DFT results

[r2SCAN+rVV10] As2TeSeI2 (space group Pm): band centre from the valence band top (filled shells, Te 5p) = -2.39 eV, electrons per atom (filled shells, Se 4p) = 4.2, band centre from the valence band top (filled shells, Se 4p) = -2.75 eV, electrons per atom (filled shells, I 5p) = 5.2, band centre from the valence band top (filled shells, I 5p) = -2.02 eV
[r2SCAN meta-GGA] Ba2LuAg5S6 (barium lutetium silver sulfide) (space group C2/m): band centre from the valence band top (filled shells, Lu 4f) = -4.78 eV, electrons per atom (filled shells, S 3p) = 5.1, band centre from the valence band top (filled shells, S 3p) = -2.69 eV
[r2SCAN+rVV10] Rb2AgNbS4 (rubidium silver niobium sulfide) (space group Fddd): band centre from the valence band top (filled shells, S 3p) = -1.95 eV
[r2SCAN+rVV10] BaLaNiS3 (barium lanthanum nickel sulfide) (space group Cmcm): band centre from the valence band top (filled shells, Ni 3d) = -1.61 eV, electrons per atom (filled shells, S 3p) = 4.9, band centre from the valence band top (filled shells, S 3p) = -3.20 eV
[r2SCAN+rVV10] HgAsS2 (space group C2): band centre from the valence band top (filled shells, S 3p) = -2.72 eV
[r2SCAN+rVV10] Mn3GeS7 (space group P1): band centre from the valence band top (filled shells, S 3p) = -3.11 eV
[r2SCAN+rVV10] In4AsP3 (space group P-43m): band centre from the valence band top (filled shells, As 4p) = -2.38 eV, electrons per atom (filled shells, P 3p) = 3.8, band centre from the valence band top (filled shells, P 3p) = -2.64 eV
[r2SCAN+rVV10] Rb2BaNpS4 (rubidium barium neptunium sulfide) (space group P2/m): band centre from the valence band top (filled shells, Np 5f) = -0.96 eV, electrons per atom (filled shells, S 3p) = 5.0, band centre from the valence band top (filled shells, S 3p) = -1.78 eV
[r2SCAN+rVV10] Na3Tl4AgI8 (sodium thallium silver iodide) (space group R-3m): band centre from the valence band top (filled shells, I 5p) = -1.84 eV
[r2SCAN+rVV10] NbSeSBr2 (space group P-1): band centre from the valence band top (filled shells, Br 4p) = -2.97 eV
[r2SCAN+rVV10] Ga4GeSb2Se (space group I-42m): band centre from the valence band top (filled shells, Se 4p) = -3.92 eV
[r2SCAN+rVV10] K2ZrTeS2 (space group Cmcm): band centre from the valence band top (filled shells, Te 5p) = -1.27 eV, electrons per atom (filled shells, S 3p) = 4.9, band centre from the valence band top (filled shells, S 3p) = -2.60 eV